antipolar orthorhombic (Pbca) Hf0.5Zr0.5O2 with Al on 12.5% of the cation sites and Nb on 12.5% of the cation sites, stress-free, one quasi-random Hf12Zr12Al4Nb4O64 cell by DFT-LDA (remark: not checked against measurements) → computed band gap (counting any defect levels) 2.90 eV
IrYSi (Pnma), r2SCAN-relaxed structure, b < a < c by LAK → mean Fermi velocity 3.95 ×10⁵ m/s
C solute at the Σ7(0001) twist GB in hcp Ru, interstitial segregant, 2.26 atoms/nm² of boundary by DFT (r2SCAN) (remark: the solute changed the boundary's structure) → shortest C-Ru distance 2.05 Å, Bader charge of the C solute -0.87 e, expansion normal to the boundary, relative to the clean one 0.11 Å
Cu segregated at the Σ9 (114)[1-10] symmetric tilt grain boundary in fcc Rh, solute concentration at the boundary of 1 atom/1.23 nm² by RPBE (remark: the same calculation in r2SCAN missed its lab check) → segregation energy from a substitutional site in bulk Rh (negative if bound) (most stable site) -0.22 eV